Calculated properties

According to transition-state theory on rev-vdW-DF2//r2SCAN+rVV10, the reaction Ru(tmm)(CO)3 → Ru(tmm)(CO)2* + CO* (Ru(tmm)(CO)3 = tricarbonyl(trimethylenemethane)ruthenium) at a full inhibitor layer of octylphosphonic acid (bound by OctPO3H2 → PC8H18O3* + ½ H2; 5.0 per nm²), less one molecule per cell, on TiN (100), bare (surface cell area 1.78 nm², p = 10 Pa) (remark: not checked against measurements; from a constrained structure, not a true saddle; its electronic state is in doubt; with estimated vibrations) has an Arrhenius activation energy for reaction from the adsorbed state (250 °C) of 3.64 eV and a log10 k_fwd (k_fwd in s⁻¹, adsorbed reactant) at 250 °C of -23.8.
According to ωB97M-V//r2SCAN+rVV10, the reaction O-H* + Hf(NMe2)4 → O-Hf(NMe2)3* + HNMe2 (Hf(NMe2)4 = tetrakis(dimethylamido)hafnium) at a full inhibitor layer of dichlorodimethylsilane (bound by SiMe2Cl2 + H* → SiC2H6Cl* + HCl; 3.3 per nm²), less one molecule per cell, on amorphous HfO₂ with 6.7×10¹⁴ OH/cm² (1.19 nm² supercell) (remark: not checked against measurements; one patch of a glass that a learned potential made) has an energy change of reaction from isolated reactants to adsorbed products of -1.57 eV and a reaction energy to the fully separated products, referenced to the separated reactants of -1.19 eV.